| formula | space group | case | functional | remark | result |
|---|---|---|---|---|---|
| α-Al2O3 | R-3c | Si on Al's site next to interstitial H, net spin 0 μB at charge +2 and 1 μB at charge +1 | hybrid DFT (HSE06) | it has rearranged away from the named sites; one charge is never the lowest (negative U); the pair isn't bound at some charges; one vibration describes it poorly; such values missed their lab check | S_HR in charge state +2, from the geometry of charge state +1 27; ħΩ (charge +2, +2/+1 configuration coordinate) 168 meV; ħΩ (charge +1, +2/+1 configuration coordinate) 74 meV |
| α-quartz SiO2 | P3221 | Zr on Si's site next to interstitial O, net spin 0 μB at charge 0 and 1 μB at charge -1 | HISS | a lower electronic state was found; one vibration describes it poorly; such values missed their lab check | S_HR in charge state 0, from the geometry of charge state -1 86; ħΩ (charge 0, 0/-1 configuration coordinate) 36 meV; S_HR in charge state -1, from the geometry of charge state 0 110; ħΩ (charge -1, 0/-1 configuration coordinate) 47 meV; luminescence band width at 0 K for capture of a hole by the defect with charge -1 0.72 eV |
| beta-gallium oxide | C2/m | substitutional carbon on the oxygen site neighboring interstitial hydrogen (C(O)–Hᵢ), on the O site with 3 Ga neighbours at a mean 1.91 Å, net spin 0 μB at charge +1 and 1 μB at charge 0, in a metastable form at charge +1 | DFT (r2SCAN) | a lower electronic state was found; one charge is never the lowest (negative U); one vibration describes it poorly; from an extrapolated curve; such values missed their lab check | S_HR in charge state 0, from the geometry of charge state +1 56 |
| c-boron nitride | - | interstitial boron (Bᵢ), net spin 0 μB at charge +3 and 1 μB at charge +2 | DFT (r2SCAN) | one charge is never the lowest (negative U); one vibration describes it poorly; such values missed their lab check | S_HR in charge state +3, from the geometry of charge state +2 21; ħΩ (charge +3, +3/+2 configuration coordinate) 96 meV; ħΩ (charge +2, +3/+2 configuration coordinate) 76 meV |
| cubic yttrium oxide | - | substitutional germanium on the yttrium site (Ge(Y)), on the Y site with 6 O neighbours at a mean 2.28 Å, net spin 0 μB at charge +1 and 1 μB at charge 0 | DFT (r2SCAN) | one charge is never the lowest (negative U); one vibration describes it poorly; such values missed their lab check | S_HR in charge state +1, from the geometry of charge state 0 36; ħΩ (charge +1, +1/0 configuration coordinate) 62 meV; ħΩ (charge 0, +1/0 configuration coordinate) 25 meV |
| AlN (aluminum nitride) | - | interstitial oxygen (Oᵢ), net spin 0 μB at charge 0 and 1 μB at charge -1 | DD-r2SCAN | one charge is never the lowest (negative U); one vibration describes it poorly; from an extrapolated curve; such values missed their lab check | S_HR in charge state -1, from the geometry of charge state 0 87 |
| GaAs (gallium arsenide) | - | interstitial rhodium (Rhᵢ), net spin 1 μB at charge 0 and 0 μB at charge -1 | hybrid DFT (HSE06) | one vibration describes it poorly; such values missed their lab check | S_HR in charge state 0, from the geometry of charge state -1 42; ħΩ (charge 0, 0/-1 configuration coordinate) 9 meV; S_HR in charge state -1, from the geometry of charge state 0 53; ħΩ (charge -1, 0/-1 configuration coordinate) 9 meV |
| HfZrO₄ (HZO) | Pc | substitutional nitrogen on the oxygen site (N(O)), on the O site with 2 Hf + 1 Zr neighbours at a mean 2.11 Å, net spin 0 μB at charge +1 and 1 μB at charge 0 | DD-r2SCAN | a lower electronic state was found; one charge is never the lowest (negative U); one vibration describes it poorly; such values missed their lab check | S_HR in charge state +1, from the geometry of charge state 0 36; ħΩ (charge +1, +1/0 configuration coordinate) 57 meV; ħΩ (charge 0, +1/0 configuration coordinate) 37 meV |
| c-indium oxide | - | substitutional tellurium on the oxygen site (Te(O)), net spin 1 μB at charge +3 and 0 μB at charge +2, in a metastable form at charge +3 | hybrid DFT (HSE06) | it has rearranged away from the named sites; one charge is never the lowest (negative U); one vibration describes it poorly; such values missed their lab check | S_HR in charge state +3, from the geometry of charge state +2 52; ħΩ (charge +3, +3/+2 configuration coordinate) 14 meV; S_HR in charge state +2, from the geometry of charge state +3 82; ħΩ (charge +2, +3/+2 configuration coordinate) 11 meV; emission FWHM at 0 K for electron capture in charge state +3 0.35 eV |
| diamond (carbon) | - | substitutional tin dopant neighboring interstitial hydrogen (Sn(C)–Hᵢ), net spin 0 μB at charge +1 and 1 μB at charge 0 | hybrid DFT (HSE06) | the pair isn't bound at some charges; one vibration describes it poorly; such values missed their lab check | S_HR in charge state +1, from the geometry of charge state 0 13; ħΩ (charge +1, +1/0 configuration coordinate) 130 meV; S_HR in charge state 0, from the geometry of charge state +1 6.2; ħΩ (charge 0, +1/0 configuration coordinate) 106 meV; luminescence band width at 0 K for capture of a hole by the defect with charge 0 0.26 eV |
| β-Si3N4 | P63/m | C on Si's site next to Hf on Si's site, net spin 1 μB at charge -1 and 0 μB at charge -2 | DD-r2SCAN | it has rearranged away from the named sites; one vibration describes it poorly; such values missed their lab check | S_HR in charge state -1, from the geometry of charge state -2 42; ħΩ (charge -1, -1/-2 configuration coordinate) 74 meV; S_HR in charge state -2, from the geometry of charge state -1 33; ħΩ (charge -2, -1/-2 configuration coordinate) 54 meV; emission FWHM at 0 K for electron capture in charge state -1 0.41 eV |
| cubic Sc2O3 | Ia-3 | interstitial H, net spin 0 μB at charge +1 and 1 μB at charge 0 | DD-r2SCAN | one charge is never the lowest (negative U); one vibration describes it poorly; such values missed their lab check | S_HR in charge state +1, from the geometry of charge state 0 54; ħΩ (charge +1, +1/0 configuration coordinate) 99 meV; ħΩ (charge 0, +1/0 configuration coordinate) 69 meV |